A Be-for-Si substitution in 3C-silicon carbide (charge -2, no free-carrier scattering, 1e20 defects/cm³) was studied in PBEsol (partly with r2SCAN force constants) + T-matrix and Boltzmann transport (remark: the same calculation in r2SCAN missed its lab check on dopants that give free carriers; the change in the bonds probably reaches beyond the atoms calculated), where its lattice thermal conductivity at 300 K (with only the defect's mass change) equals 396 W/(m K).